DFT results

HSE06 ΔSCF on r²SCAN geometries predicts that a pair made of the hydrogen interstitial and a magnesium dopant on a gallium site in zinc-blende gallium arsenide (No. 216) (charge 0, atom: As with 3 Ga at 2.42 to 2.43 Å and 1 Mg at 2.48 Å, 2.5 Å from the defect) (remark: such values missed their lab check; one k-point can split like atoms by about 0.3 eV) has a ΔBE(As 3d) vs. defect-free bulk of -0.39 eV.
r²SCAN ΔSCF predicts that a bismuth dopant on a boron site in cubic boron arsenide (No. 216) (charge 0, atom: As with 3 B at 2.02 to 2.04 Å and 1 Bi at 2.59 Å, 2.6 Å from the defect) (remark: such values missed their lab check; one k-point can split like atoms by about 0.3 eV) has a ΔBE(As 3d) vs. defect-free bulk of -0.59 eV, an As 3d initial-state CLS vs. defect-free bulk of -0.16 eV and a final-state relaxation contribution to the As 3d BE shift from the perfect-lattice value of -0.43 eV.
HSE06 ΔSCF predicts that an As atom (bonded to 1 H at 1.53 Å, 1 Al at 2.47 Å and 2 Ga at 2.47 Å; bonded to the added H; 4.7 Å into the Al0.25Ga0.75As from the interface) at interstitial H (charge +1; 5.6 Å into the Al0.25Ga0.75As from the interface) in a stack of pseudomorphic Al0.25Ga0.75As on GaAs(001) (remark: atoms' shifts narrowly missed their lab check; one small model of the interface; the alloy is an ordered stand-in) has an As 3d core-level shift relative to the same atom in the defect-free structure of 0.97 eV.
r²SCAN ΔSCF on HSE06 geometries gives an As atom (bonded to 1 Ga at 2.41 Å, 1 Al at 2.56 Å and 1 In at 2.69 Å; 4.2 Å from the defect's centre; 0.6 Å into the In0.5Ga0.5As from the interface) at an As dangling bond (backed by one As, one Ga and one In) with S in place of the As (charge -2; 1.0 Å into the In0.5Ga0.5As from the interface) in a stack of Al<sub>2</sub>O<sub>3</sub> film on the As-terminated In<sub>0.5</sub>Ga<sub>0.5</sub>As(001) substrate (remark: atoms' shifts narrowly missed their lab check; one small model of the interface; the alloy is an ordered stand-in; includes a wider rearrangement of the stack) an As 3d binding energy minus its average over interior sites of the In<sub>0.5</sub>Ga<sub>0.5</sub>As without the defect of -1.02 eV.